Calculated properties

## Sr2MgCu (#99), at the lattice parameters of Sr2MgAg
GGA-PBEsol results
ρ × λ parallel to the c axis: 17.33 10⁻¹⁶ Ω m²

## ordered BaZn2AlSi0.5Ge0.5 (#38), uniaxial strain ∥ [001]: -0.75%
GGA-PBEsol results
calculated energy band gap: 0.00 eV

## ordered In0.5Ga0.5BN2 (#121)
r²SCAN results
remark: without LO-TO splitting
highest Γ-point phonon frequency: 907 1/cm

## Ni3Se4O2 (#146)
rVV10 results
ΔH_f: -0.28 eV/atom

## merenskyite (palladium ditelluride)
PBEsol+DMFT results
largest long-lived d-shell local moment in the paramagnetic state: 0.023 μB
largest unscreened (instantaneous) d-shell local moment: 0.816 μB
quasiparticle mass enhancement 1/Z: 1.018

## AlSbO2 (C2/m)
HISS results
V/N: 12.6 Å³ per atom

## Cd2SnS3 (#164)
GGA-PBEsol results
V/N: 21.1 Å³ per atom

## AlBN2 (Pmn21), +2% biaxial strain in the (100) plane
DD-RSH-CAM results
calculated energy band gap: 6.12 eV

## ScRhPt2 (#123)
PET-OMat-S (machine-learned potential) results
B_0: 194 GPa

## La4Ga3Si5 (#8), at the lattice parameters of Sc4Ga3Si5
WC results
density of electronic states g(E) within roughly 0.4 eV on either side of the Fermi level: 0.555 states/eV per atom

## Rb3PTe4 (#217)
SevenNet-l3i5 (machine-learned potential) results
V/N: 43.0 Å³ per atom

## ordered GaAs0.5Sb0.5 (#122)
SCAN+rVV10 results
ΔH_f: -0.23 eV/atom

## Rb2GaScO4 (#10)
HSE06 results
remark: without LO-TO splitting
highest Γ-point phonon frequency: 560 1/cm

## K2NiF2Br2 (#12)
r²SCAN results
minimum optical phonon frequency ω_min at the Γ point (imaginary modes negative): 72.34 1/cm

## ScZn4Al (F-43m)
r²SCAN results
V/N: 15.8 Å³ per atom

## scheelite-type ScVO4 (I41/a), +1.5% biaxial strain in the (001) plane, other dimensions held
r2SCAN+rVV10 results
strain energy E_s: 6.469 meV atom⁻¹
avg. in-plane stress (+ = tension): 6.439 GPa

## BaPdSiGe2 (#107), (100) biaxial strain, ε = +1%
HSE06 results
V/N: 21.1 Å³ per atom

## ordered In0.4Ga0.6P0.8As0.2 (#160)
GGA-PBEsol results
remark: without LO-TO splitting
highest Γ-point phonon frequency: 362 1/cm

## ordered Mg0.5CdZn0.5SO (#6)
GGA-PBEsol results
remark: doubtful
static dielectric constant κ: 10.5

## Fr2KLaI6 (#225)
PET-MAD-S 1.6 (machine-learned potential) results
remark: without LO-TO splitting
highest Γ-point phonon frequency: 137 1/cm

## CuRh3 (I4/mmm)
HSE06 results
Debye characteristic temperature from elastic data: 443.7 K

## HfSnS2Te2 (#156)
r2SCAN+rVV10 results
remark: without LO-TO splitting
highest Γ-point phonon frequency: 298 1/cm

## AuInBi (#186)
HSE06 results
remark: without LO-TO splitting
highest Γ-point phonon frequency: 119 1/cm

## SnCd6S3Te4 (#44)
GGA-PBEsol results
remark: doubtful: a label or description may not fit the structure that was computed
average first-shell bond length around the Cd site: 2.677 angstrom

## In5Ga2Sb7 (#119)
GGA-PBEsol results
minimum optical phonon frequency ω_min at the Γ point (imaginary modes negative): 27.70 1/cm

## CaCu4In (#216)
MACE-MPA-0 (machine-learned potential) results
minimum optical phonon frequency ω_min at the Γ point (imaginary modes negative): 92.50 1/cm

## Al4CO4 (Cmc21), -0.5% biaxial strain in the (001) plane
r2SCAN+D3(BJ)-ATM results
static dielectric constant κ: 5.9

## ordered In0.4Ga0.6P0.6As0.4 (#160), +1.5% biaxial strain in (11-20), no Poisson relaxation
r²SCAN results
strain energy E_s: 5.670 meV atom⁻¹
avg. in-plane stress (+ = tension): 2.500 GPa

## NbMo4Si (Amm2), +2% uniaxial strain along [001]
BEEF-vdW results
density of electronic states g(E) within roughly 0.2 eV on either side of the Fermi level: 0.852 states/eV per atom
strain energy E_s: 3.933 meV atom⁻¹
longitudinal stress in uniaxial tension (+) or compression (−): 4.205 GPa

## cubic Cs2NaAlF6, (001) biaxial strain, ε = -2%
PET-OMat-S (machine-learned potential) results
minimum optical phonon frequency ω_min at the Γ point (imaginary modes negative): 77.18 1/cm

## ordered Si0.5Ge0.125Sn0.375 (#146)
GGA-PBEsol results
minimum optical phonon frequency ω_min at the Γ point (imaginary modes negative): 56.08 1/cm

## BaSrCuO2Se (I4/mmm), +1% biaxial strain in the (001) plane
r²SCAN results
minimum optical phonon frequency ω_min at the Γ point (imaginary modes negative): 83.34 1/cm